Simulation summary

r2SCAN+rVV10 predicts that CrGeS<sub>3</sub> (R-3) has a free path beyond which half of the heat is carried at 300 K by the Boltzmann equation in r2SCAN of 148.8 nm and a share of the heat-carrying phonons' scattering that is by four-phonon collisions at 300 K by the Boltzmann equation in r2SCAN of 4.0 %.
r2SCAN gives CuFeCr<sub>4</sub>Se<sub>8</sub> (F-43m) a free path beyond which half of the heat is carried at 300 K by the Boltzmann equation in r2SCAN of 148.8 nm and a share of the heat-carrying phonons' scattering that is by four-phonon collisions at 300 K by the Boltzmann equation in r2SCAN of 5.6 %.
r2SCAN+rVV10 predicts that Sn<sub>2</sub>Te<sub>3</sub> (R-3m) has a free path beyond which half of the heat is carried at 300 K by the Boltzmann equation in r2SCAN of 15.5 nm and a share of the heat-carrying phonons' scattering that is by four-phonon collisions at 300 K by the Boltzmann equation in r2SCAN of 7.8 %.
r2SCAN+rVV10 predicts that Pt2Se3 (R-3m) has a free path beyond which half of the heat is carried at 300 K by the Boltzmann equation in r2SCAN of 80.5 nm.